Calculated properties

optB88-vdW//rev-vdW-DF2 predicts that the reaction AlH2(EtCp)* → AlH2* + (EtCp)* on Al/Ni-terminated NiAl(110) (remark: the same calculation in rev-vdW-DF2 missed its lab check; the saddle has no imaginary mode on a rigid slab; the barrier may be far too high, as the path may not begin at the reactant's lowest pose; DFT didn't follow the whole path; the saddle is mainly another motion than the bond's breaking) has an activation energy from the adsorbed reactant of 0.72 eV and a transition-state level on the energy profile, with the gas-phase reactant as zero of -1.45 eV.